Calculated properties

MgPt5P (No. 123) was studied in DFT (r2SCAN), where its average self-force constant of Mg equals 100 N/m, its average self-force constant of Pt equals 183 N/m and its average self-force constant of P equals 160 N/m. Within r²SCAN+rVV10, SrHgGeSe4 (No. 40) is found to have an average self-force constant of Sr of 57 N/m, an average self-force constant of Hg of 72 N/m, an average self-force constant of Ge of 218 N/m and an average self-force constant of Se of 107 N/m. Ruddlesden–Popper Sr3Ti2O7 (I4/mmm) was studied in DFT (r2SCAN), where its average self-force constant of Sr equals 112 N/m, its average self-force constant of Ti equals 330 N/m and its average self-force constant of O equals 168 N/m. Within r²SCAN+U+rVV10, MnBr2 (No. 164) is found to have an average self-force constant of Mn of 77 N/m and an average self-force constant of Br of 66 N/m. Within r²SCAN+rVV10, PtSe2F (P-1) is found to have an average self-force constant of Pt of 261 N/m, an average self-force constant of Se of 179 N/m and an average self-force constant of F of 85 N/m. Within DFT (r2SCAN), BaMg2(AsO4)2 (No. 148) is found to have an average self-force constant of Ba of 59 N/m, an average self-force constant of Mg of 184 N/m, an average self-force constant of As of 806 N/m and an average self-force constant of O of 265 N/m. Within r²SCAN+U, Ba2NiWO6 (No. 225) is found to have an average self-force constant of Ba of 121 N/m, an average self-force constant of Ni of 148 N/m, an average self-force constant of W of 617 N/m and an average self-force constant of O of 193 N/m. Within r²SCAN+U, MnSnTeO6 (No. 163) is found to have an average self-force constant of Mn of 92 N/m, an average self-force constant of Sn of 445 N/m, an average self-force constant of Te of 741 N/m and an average self-force constant of O of 233 N/m. Within DFT (r2SCAN), TlBiP2S6 (No. 4) is found to have an average self-force constant of Tl of 20 N/m, an average self-force constant of Bi of 78 N/m, an average self-force constant of P of 369 N/m and an average self-force constant of S of 140 N/m. Within DFT (r2SCAN), cubic double perovskite Sr2AlNbO6 is found to have an average self-force constant of Sr of 107 N/m, an average self-force constant of Al of 283 N/m, an average self-force constant of Nb of 528 N/m and an average self-force constant of O of 210 N/m. Within DFT (r2SCAN), Na4NpO5 (No. 87) is found to have an average self-force constant of Na of 69 N/m, an average self-force constant of Np of 671 N/m and an average self-force constant of O of 156 N/m. Mg2NiWO6 (No. 146) was studied in r²SCAN+U, where its average self-force constant of Mg equals 169 N/m, its average self-force constant of Ni equals 180 N/m, its average self-force constant of W equals 649 N/m and its average self-force constant of O equals 234 N/m. Within DFT (r2SCAN), Ta2V2C3 (No. 12) is found to have an average self-force constant of Ta of 289 N/m, an average self-force constant of V of 284 N/m and an average self-force constant of C of 299 N/m. Within DFT (r2SCAN), Sr3In11 (Immm) is found to have an average self-force constant of Sr of 41 N/m and an average self-force constant of In of 59 N/m. Within DFT (r2SCAN), ZnSnAsP (No. 160) is found to have an average self-force constant of Zn of 96 N/m, an average self-force constant of Sn of 177 N/m, an average self-force constant of As of 146 N/m and an average self-force constant of P of 159 N/m. TbMoO4F (No. 14) was studied in DFT (r2SCAN), where its average self-force constant of Tb equals 223 N/m, its average self-force constant of Mo equals 946 N/m, its average self-force constant of O equals 263 N/m and its average self-force constant of F equals 104 N/m. Sm3MnAlS7 (No. 173) was studied in DFT (r2SCAN), where its average self-force constant of Sm equals 118 N/m, its average self-force constant of Mn equals 79 N/m, its average self-force constant of Al equals 217 N/m and its average self-force constant of S equals 120 N/m. hR6-CaSi2 was studied in DFT (r2SCAN), where its average self-force constant of Ca equals 75 N/m and its average self-force constant of Si equals 153 N/m. K2PdSe2 (No. 71) was studied in r²SCAN+rVV10, where its average self-force constant of K equals 33 N/m, its average self-force constant of Pd equals 166 N/m and its average self-force constant of Se equals 104 N/m. LaCuMgSe3 (No. 11) was studied in DFT (r2SCAN), where its average self-force constant of La equals 105 N/m, its average self-force constant of Cu equals 64 N/m, its average self-force constant of Mg equals 58 N/m and its average self-force constant of Se equals 94 N/m. Within DFT (r2SCAN), ordered In0.25Ga1.75O3 (No. 2) is found to have an average self-force constant of In of 303 N/m, an average self-force constant of Ga of 323 N/m and an average self-force constant of O of 252 N/m. ordered Hg0.75Cd0.25S (No. 31) was studied in r²SCAN+rVV10, where its average self-force constant of Hg equals 69 N/m, its average self-force constant of Cd equals 95 N/m and its average self-force constant of S equals 117 N/m. Ba2MnZn2As2O2 (No. 139) was studied in DFT (r2SCAN), where its average self-force constant of Ba equals 94 N/m, its average self-force constant of Mn equals 124 N/m, its average self-force constant of Zn equals 71 N/m, its average self-force constant of As equals 111 N/m and its average self-force constant of O equals 86 N/m. K6O2IBr (No. 123) was studied in r²SCAN+rVV10, where its average self-force constant of K equals 35 N/m, its average self-force constant of O equals 70 N/m, its average self-force constant of I equals 27 N/m and its average self-force constant of Br equals 16 N/m. Within r²SCAN+rVV10, MnFeS2 (No. 115) is found to have an average self-force constant of Mn of 142 N/m, an average self-force constant of Fe of 116 N/m and an average self-force constant of S of 131 N/m. Within r²SCAN+rVV10, Ba3In2As4 (No. 15) is found to have an average self-force constant of Ba of 57 N/m, an average self-force constant of In of 113 N/m and an average self-force constant of As of 95 N/m. BaAgScSe3 (P21/m) was studied in r²SCAN+rVV10, where its average self-force constant of Ag equals 67 N/m, its average self-force constant of Ba equals 67 N/m, its average self-force constant of Sc equals 101 N/m and its average self-force constant of Se equals 93 N/m. Within DFT (r2SCAN), Ag2GaAlS4 (No. 82) is found to have an average self-force constant of Ag of 45 N/m, an average self-force constant of Ga of 180 N/m, an average self-force constant of Al of 200 N/m and an average self-force constant of S of 152 N/m. Sr3ZnPtO6 (No. 167) was studied in DFT (r2SCAN), where its average self-force constant of Sr equals 124 N/m, its average self-force constant of Zn equals 106 N/m, its average self-force constant of Pt equals 717 N/m and its average self-force constant of O equals 168 N/m. Within DFT (r2SCAN), Ba2ZrTiN4 (P4mm) is found to have an average self-force constant of Ba of 84 N/m, an average self-force constant of Zr of 388 N/m, an average self-force constant of Ti of 357 N/m and an average self-force constant of N of 180 N/m. InSbS4 (No. 74) was studied in DFT (r2SCAN), where its average self-force constant of In equals 125 N/m, its average self-force constant of Sb equals 210 N/m and its average self-force constant of S equals 117 N/m. CrB-type MnB was studied in DFT (r2SCAN), where its average self-force constant of Mn equals 256 N/m and its average self-force constant of B equals 228 N/m.